First-principles data

r2SCAN+rVV10 gives a 5-layer stack of WS2 in AbA BcB AbA BcB CaC stacking (sites lettered from the bottom, anions in capitals) (remark: not checked against measurements) a ΔV (electrostatic potential averaged over atomic sites, layer 2 − layer 1, counted from the bottom) of -46.0 mV, a net electron transfer from layer 1 to the overlying layer 2 of 1.66 ×10¹² cm⁻², a ΔV (electrostatic potential averaged over atomic sites, layer 3 − layer 2, counted from the bottom) of 54.7 mV, a net electron transfer from layer 2 to the overlying layer 3 of -1.73 ×10¹² cm⁻², a ΔV (electrostatic potential averaged over atomic sites, layer 4 − layer 3, counted from the bottom) of -55.2 mV and a net electron transfer from layer 3 to the overlying layer 4 of 1.72 ×10¹² cm⁻².
rev-vdW-DF2 gives a 4 ML WSe$_{2}$ film with layer sequence (AbA)(BcB)(CaC)(AcA) (stacking written from the bottom layer up, anion sites capitalized) (remark: not checked against measurements) a ΔV (electrostatic potential averaged over atomic sites, layer 2 − layer 1, counted from the bottom) of -42.8 mV, a ΔV (electrostatic potential averaged over atomic sites, layer 3 − layer 2, counted from the bottom) of -52.8 mV and a ΔV (electrostatic potential averaged over atomic sites, layer 4 − layer 3, counted from the bottom) of -10.8 mV.